Computed values

Formula & Symmetry & Case & Method & Remark & Result \\
\hline
BaSe2S & P-421m & -3% uniaxial strain along [100], other dimensions held & r²SCAN & - & energy difference ΔE with respect to the unstrained lattice 4.439 meV per atom; uniaxial stress (tension positive) -1.749 GPa \\
orthorhombic Cs2H2FCl3 & Fmm2 & -1.2% uniaxial strain along [100] & AM05 & - & energy difference ΔE with respect to the unstrained lattice 0.242 meV per atom; uniaxial stress (tension positive) -0.172 GPa \\
rhombohedral Mg2SeTe & R-3m & +0.5% uniaxial strain along [1-100] & GGA-PBEsol & - & energy difference ΔE with respect to the unstrained lattice 0.153 meV per atom; uniaxial stress (tension positive) 0.450 GPa \\
tetragonal Si3C & P-4m2 & -0.8% biaxial strain in the (001) plane & PET-OMat-S (machine-learned potential) & - & energy difference ΔE with respect to the unstrained lattice 1.153 meV per atom; mean in-plane stress (negative in compression) -1.537 GPa \\
rhombohedral SnMg4Se2Te3 & R3m & +2% biaxial strain in the (0001) plane & GGA-PBEsol & - & energy difference ΔE with respect to the unstrained lattice 5.584 meV per atom; mean in-plane stress (negative in compression) 1.769 GPa \\
trigonal MoW3S3Se5 & P3m1 & -2% biaxial strain in the (0001) plane & GFN1-xTB (tight binding) & doubtful: it relaxed to a cell whose proportions differ from the given one's by over 8% & energy difference ΔE with respect to the unstrained lattice 9.518 meV per atom; mean in-plane stress (negative in compression) -4.328 GPa \\
tetragonal Mg3Zn2O5 (magnesium zinc oxide) & I4/mmm & +1.8% shear strain between [001] and [100] & DFT-LDA & - & energy difference ΔE with respect to the unstrained lattice 1.169 meV per atom; τ 2.254 GPa \\
orthorhombic Ga2In2AsSb3 & Pmm2 & +1% biaxial strain in the (100) plane & SG4 & - & energy difference ΔE with respect to the unstrained lattice 1.581 meV per atom; mean in-plane stress (negative in compression) 0.923 GPa \\